Ti3Co2Cu in P-3m1 was studied in PBEsol, where its incompressibility equals 174 GPa.

The (010) surface plane of Pb4SSeTe2 in C2/m (t_film = 6.6 Å) was studied in r2SCAN, where its specific surface energy equals 0.52 J/m^2.

Within HSE06, the (11-20) surface of Ta2V2CN3 in P3m1 (7.8 Å film) (remark: doubtful: it includes the strain energy of another functional's geometry) is found to have a specific surface energy of 1.35 J/m^2.

Within HSE06, the (110) surface plane of NaCaP in F-43m (t_film = 19.0 Å) is found to have a specific surface energy of 0.63 J/m^2.

Within HISS, a (001) film of TlCO2H (thickness of about 9 Å, with substitution of the outermost O by Se) is found to have an electron affinity of 3.38 eV.

Within r²SCAN+SOC, the neutral helium interstitial in ZrTaMo14 in Cmmm (32-atom cell, chemical potentials of the pure elements) (remark: doubtful: it includes the strain energy of another functional's geometry) is found to have a defect formation energy of 4.73 eV.

Within r²SCAN+rVV10, As3Se4 in R-3m is found to have a computed VBM–CBM gap of 0.00 eV.

Within rev-vdW-DF2, a sheet of Bi2Sb2STe5 in Cm (2 ML) is found to have an ionisation energy of 5.15 eV.

A neutral Ag vacancy in LaAgSeTe in R-3m (32-atom cell, from the pure elements) was studied in HSE06 (remark: doubtful: it includes the strain energy of another functional's geometry), where its defect formation energy equals 1.14 eV.

Within HSE06, the (010) surface of Cr2Ag2SbS6 in C2/m (10.7 Å film) is found to have a max. atomic spin moment ms of 2.901 Bohr magnetons.

Within optPBE-vdW, the (110) surface plane of Mo5Pt4 in I4/mmm (t_film = 11.8 Å) is found to have a WF of 4.75 eV.

Within PBEsol, the neutral hydrogen interstitial in Sr3Ag2In9 in C2/m (28-atom cell, chemical potentials of the pure elements) is found to have a defect formation energy of 0.29 eV.

The (0001) surface of Ti2W3 in R-3m (9.1 Å film) was studied in EAM (force field), where its specific surface energy equals 1.82 J/m^2.

Within r²SCAN+rVV10, SrCrMn2F8 in Cmmm (remark: not the ground state; doubtful: it includes the strain energy of another functional's geometry) is found to have an E_form of -3.14 eV per atom.

Within BEEF-vdW, Hf2PtS4Se2 in P3m1 is found to have an E_form of -1.16 eV per atom.

Within r²SCAN+rVV10, Sn2NiF6 in P-3 is found to have a mean atomic volume of 13.8 Å³/atom.

Zn3SiGe2C3S3 in P31m was studied in r2SCAN, where its E_form equals -0.14 eV per atom.

Within HSE06, PdPtIn2 in P4/mmm is found to have a computed VBM–CBM gap of 0.00 eV.

The (010) surface plane of NbV2W3Mo6 in Cmmm (t_film = 14.0 Å) was studied in r2SCAN, where its mean density of states in a window of roughly ±0.2 eV centred on EF equals 0.769 states/eV per atom.

Within MS-B86bl, Mo2CSi in P-6m2 is found to have a mean density of states in a window of roughly ±0.2 eV centred on EF of 0.379 states/eV per atom and a Fermi velocity averaged over the Fermi surface of 4.301 10⁵ m/s.

The (001) surface plane of KLiCu2Cl4 in I222 (t_film = 12.0 Å) was studied in HSE06, where its specific surface energy equals 0.07 J/m^2.

Within HSE06, S substituting for P (site 3 of 4) in In5Ga2P4As3 in Cm (1 in 12) is found to have a computed width of the largest electronic gap close to EF of 0.280 eV and a computed energy separation between the highest filled and lowest empty states of 0.000 eV.

The (010) surface plane of V3Mo in Cmcm (t_film = 8.4 Å) was studied in HSE06, where its WF equals 4.73 eV.

A sheet of USb2O6 in C2/m (1 ML) was studied in r²SCAN+D3(BJ), where its ionisation energy equals 6.62 eV.